Calculations on a Zn vacancy in MgZn2N2 [P-3m1, #164] with HSE06 yield a transition level above valence band (+4/-2) of 0.29 eV and a transition level below conduction band (+4/-2) of 1.16 eV. Calculations on a substitutional Ca impurity at the Y site complexed with an Y vacancy in cubic yttrium(III) oxide [Ia-3, #206] with HSE06 (remark: the host may rearrange around Ca_Y–v_Y(0); the host may rearrange around Ca_Y–v_Y(-1)) yield a transition level above valence band (0/-1) of 1.13 eV and a transition level below conduction band (0/-1) of 4.53 eV. Calculations on a substitutional N impurity at the As site complexed with the H interstitial in zincblende gallium(III) arsenide [F-43m, #216] with r²SCAN yield a transition level above valence band (+1/0) of 0.73 eV. With HSE06, we obtain for a substitutional vanadium impurity at the Mg site in MgCdTe2 [I-42d, #122] a transition level above valence band (+1/0) of 0.89 eV and a transition level below conduction band (+1/0) of 1.56 eV.